Simulation summary

At the DFT-r2SCAN level, La2Al2Si (space group No. 63) shows a Bader partial charge averaged over La sites of 1.28 e, a Bader partial charge averaged over Al sites of -0.18 e and a Bader partial charge averaged over Si sites of -2.20 e. According to DFT-r2SCAN, KMn(CN)3 (space group P21/c) has a Bader partial charge averaged over K sites of 0.90 e, a Bader partial charge averaged over Mn sites of 1.45 e, a Bader partial charge averaged over C sites of 0.77 e and a Bader partial charge averaged over N sites of -1.55 e. At the r²SCAN+rVV10 level, BiAl2Te4 (space group No. 126) shows a Bader partial charge averaged over Bi sites of 0.62 e, a Bader partial charge averaged over Al sites of 1.98 e and a Bader partial charge averaged over Te sites of -1.15 e. According to DFT-r2SCAN, NbRuGe (space group No. 46) has a Bader partial charge averaged over Nb sites of 1.22 e, a Bader partial charge averaged over Ru sites of -0.65 e and a Bader partial charge averaged over Ge sites of -0.57 e. At the r²SCAN+rVV10 level, Sn6PTe3S2 (space group No. 12) shows a Bader partial charge averaged over Sn sites of 0.83 e, a Bader partial charge averaged over P sites of -0.99 e, a Bader partial charge averaged over Te sites of -0.66 e and a Bader partial charge averaged over S sites of -1.00 e. At the DFT-r2SCAN level, LiB6O9F (space group Pna21) shows a Bader partial charge averaged over Li sites of 0.91 e, a Bader partial charge averaged over B sites of 2.44 e, a Bader partial charge averaged over O sites of -1.63 e and a Bader partial charge averaged over F sites of -0.87 e. According to DFT-r2SCAN, Hf5Mn4Rh (space group No. 123) has a Bader partial charge averaged over Hf sites of 1.14 e, a Bader partial charge averaged over Mn sites of -1.04 e and a Bader partial charge averaged over Rh sites of -1.57 e. At the r²SCAN+rVV10 level, 1T''-niobium ditelluride shows a Bader partial charge averaged over Nb sites of 1.14 e and a Bader partial charge averaged over Te sites of -0.57 e. According to r²SCAN+rVV10, H9Si3N (space group No. 2) has a Bader partial charge averaged over N sites of -2.40 e, a Bader partial charge averaged over H sites of -0.69 e and a Bader partial charge averaged over Si sites of 2.88 e. At the DFT-r2SCAN level, La3Ni2Cu4 (space group C2/m) shows a Bader partial charge averaged over La sites of 1.42 e, a Bader partial charge averaged over Ni sites of -0.82 e and a Bader partial charge averaged over Cu sites of -0.66 e. According to DFT-r2SCAN, Cu5Au3Zn3 (space group No. 8) has a Bader partial charge averaged over Cu sites of 0.12 e, a Bader partial charge averaged over Au sites of -0.57 e and a Bader partial charge averaged over Zn sites of 0.37 e. At the DFT-r2SCAN level, Ni3Cu2Ga2 (space group C2/m) shows a Bader partial charge averaged over Ni sites of -0.18 e, a Bader partial charge averaged over Cu sites of -0.06 e and a Bader partial charge averaged over Ga sites of 0.33 e. At the DFT-r2SCAN level, Hf6C2N3 (space group P-31m) shows a Bader partial charge averaged over Hf sites of 1.66 e, a Bader partial charge averaged over C sites of -2.08 e and a Bader partial charge averaged over N sites of -1.93 e. At the DFT-r2SCAN level, HfTaMn4 (space group P-6m2) shows a Bader partial charge averaged over Hf sites of 1.28 e, a Bader partial charge averaged over Ta sites of 0.41 e and a Bader partial charge averaged over Mn sites of -0.42 e. At the DFT-r2SCAN level, Zr3TaN2 (space group No. 63) shows a Bader partial charge averaged over Zr sites of 1.27 e, a Bader partial charge averaged over Ta sites of 0.09 e and a Bader partial charge averaged over N sites of -1.94 e. At the DFT-r2SCAN level, Hf2Cr2Si2C (space group No. 12) shows a Bader partial charge averaged over Hf sites of 1.71 e, a Bader partial charge averaged over Cr sites of 0.46 e, a Bader partial charge averaged over Si sites of -1.23 e and a Bader partial charge averaged over C sites of -1.87 e.